DFT results

clean Si(001)-2×1, gain peak (mostly the Ge-H stretch of GeH bonded to three Si) in the infrared difference spectrum (after less before, reacting groups only, field normal to the surface, 20 cm-1 line width) of the step SiH4(g) → SiH3* + H* (at neighbouring atoms of two dimers in one row (bare Ge and bare Ge)), 2.4 nm² cell by r²SCAN+rVV10 (remark: not checked against measurements; this method's intensities are noisy on Si and Ge, and weak ones by twofold or more; the product may have lower forms) => gain in integrated IR intensity per cell, taken as that of one line of matching height 19 km/mol
α-cristobalite SiO2(101) with 4.9 single silanols per nm², gain peak (mostly the Si-H stretch of SiH2 bonded to two O; the lower in wavenumber of 2 such) in the infrared difference spectrum (after less before, reacting groups only, field normal to the surface, 20 cm-1 line width) of the step O-SiH3* + H2O → O-SiH2(OH)* + H2 (earlier: SiH3(NiPr2) binds at O-H and loses NiPr2 as HNiPr2), 1.6 nm² cell by r²SCAN+rVV10 (remark: not checked against measurements; the product may have lower forms) => gain in integrated IR intensity per cell, taken as that of one line of matching height 4.0 km/mol